Computed values

CuHg2BSe4 (I-4) was studied in r²SCAN+rVV10, where its equilibrium crystal shape (ECS) elongation equals 1, its flatness of the crystal's equilibrium form equals 1.12, its relative area of the most exposed facet family in the Wulff construction equals 67 %, its weighted surface energy γ̄ (Wulff shape) equals 0.40 J m-2, its E_form (5 nm NP) equals -0.129 eV/atom and its Wulff crystal sphericity equals 0.92.
Within r2SCAN, ErNi4P2 (#136) is found to have an equilibrium crystal shape (ECS) elongation of 1, a flatness of the crystal's equilibrium form of 1.05, a weighted surface energy γ̄ (Wulff shape) of 1.74 J m-2, an E_form (5 nm NP) of -0.711 eV/atom, a Wulff crystal sphericity of 0.95 and an A({001})/A_total from the Wulff construction of 3.7 %.
tetragonal La2CoO4 (I4/mmm) was studied in r2SCAN, where its equilibrium crystal shape (ECS) elongation equals 1.33, its flatness of the crystal's equilibrium form equals 1, its weighted surface energy γ̄ (Wulff shape) equals 0.955 J m-2 and its E_form (5 nm NP) equals -2.831 eV/atom.
Bi2In3O8 (#12) was studied in r2SCAN, where its equilibrium crystal shape (ECS) elongation equals 1.04, its flatness of the crystal's equilibrium form equals 2.84, its relative area of the most exposed facet family in the Wulff construction equals 58 %, its weighted surface energy γ̄ (Wulff shape) equals 0.465 J m-2 and its E_form (5 nm NP) equals -1.404 eV/atom.